1. tetragonal Na4TeI2 [I4/mmm]: r²SCAN+rVV10 magnetic moment per atom 0.0 μB/atom
2. monoclinic Sr2SiO4 [C2/c]: r2SCAN meta-GGA magnetic moment per atom 0.0 μB/atom
3. Sm3AgSiSe3S4 [P63]: r2SCAN meta-GGA (remark: 4f moments left out) magnetic moment per atom 0.0 μB/atom
4. orthorhombic Pt3Pb2Sb (platinum lead antimonide) [Cmcm]: r²SCAN+rVV10 magnetic moment per atom 0.0 μB/atom
5. tetragonal BiAsO4 [I4_1/amd]: r2SCAN meta-GGA magnetic moment per atom 0.0 μB/atom
6. orthorhombic Rh2WO6 (rhodium tungsten oxide) [Pbcn]: r²SCAN+U magnetic moment per atom 0.0 μB/atom
7. monoclinic Li2C2O4 [P2_1/c]: r2SCAN meta-GGA magnetic moment per atom 0.0 μB/atom
8. CoN [F-43m]: r²SCAN+rVV10 magnetic moment per atom 0.0 μB/atom
9. LiPa2Os4Sn [P4/mmm]: r2SCAN meta-GGA magnetic moment per atom 0.0 μB/atom
10. monoclinic TaVO5 (tantalum vanadium oxide) [P2_1/c]: r²SCAN+U magnetic moment per atom 0.0 μB/atom
11. rhombohedral ScAlSe3 (scandium aluminum selenide) [R3m]: r²SCAN+rVV10 magnetic moment per atom 0.0 μB/atom
12. monoclinic Ni5O6 (nickel oxide) [C2/m]: r²SCAN+U (remark: the magnetic order is undecided) magnetic moment per atom 0.0 μB/atom
13. BiMnAuO5 [Pbam]: r²SCAN+U magnetic moment per atom 0.0 μB/atom
14. monoclinic CdZnInSbTe2 [Cc]: r²SCAN+rVV10 magnetic moment per atom 0.0 μB/atom
15. rhombohedral Pb6SnAs7 (lead tin arsenide) [R-3]: r2SCAN meta-GGA magnetic moment per atom 0.0 μB/atom
16. tetragonal ordered BeGe0.5Si0.5P2 [I-4]: r²SCAN+rVV10 magnetic moment per atom 0.0 μB/atom
17. orthorhombic ZnAl2SiN4 [Pmn2_1]: r2SCAN meta-GGA magnetic moment per atom 0.0 μB/atom
18. Gd2Fe3Ni7 [C2/m]: r2SCAN meta-GGA magnetic moment per atom 0.3 μB/atom
19. tetragonal RuCd2Sb (ruthenium cadmium antimonide) [P4_2/mnm]: r2SCAN meta-GGA magnetic moment per atom 0.0 μB/atom
20. rhombohedral VFe9Co2Si4 (vanadium iron cobalt silicide) [R-3m]: r2SCAN meta-GGA magnetic moment per atom 1.2 μB/atom
21. Y4GaS3 [I4/mmm]: r2SCAN meta-GGA magnetic moment per atom 0.0 μB/atom
22. tetragonal GaSe (gallium selenide) [I4/mcm]: HSE06+D3 magnetic moment per atom 0.0 μB/atom
23. tetragonal PtHf2Se2 (platinum hafnium selenide) [I4/mmm]: r²SCAN+rVV10 magnetic moment per atom 0.0 μB/atom
24. orthorhombic Cs-Al-Bi compound CsAlBi4 [Pnma]: r²SCAN+rVV10 magnetic moment per atom 0.0 μB/atom
25. orthorhombic AgCuWTe4 (silver copper tungsten telluride) [I222]: r2SCAN meta-GGA magnetic moment per atom 0.0 μB/atom
26. ZrPt3 [P63/mmc]: r²SCAN+rVV10 magnetic moment per atom 0.0 μB/atom
27. trigonal Ti2Ag5B2 (titanium silver boride) [P-3m1]: r2SCAN meta-GGA magnetic moment per atom 0.0 μB/atom
28. orthorhombic V4C3 (vanadium carbide) [Cmmm]: DFT (PBEsol) magnetic moment per atom 0.0 μB/atom
29. AgHg3Cl3 [P4/mmm]: HSEsol magnetic moment per atom 0.0 μB/atom
30. orthorhombic ordered Cd0.5Zn0.5Sb2 [F222]: r²SCAN+rVV10 magnetic moment per atom 0.0 μB/atom
31. orthorhombic K2PdP2 (potassium palladium phosphide) [Cmcm]: r²SCAN+rVV10 (remark: the magnetic order is undecided) magnetic moment per atom 0.1 μB/atom
32. triclinic Mn3TiO8 (manganese titanium oxide) [P-1]: r²SCAN+U (remark: the magnetic order is undecided) magnetic moment per atom 0.6 μB/atom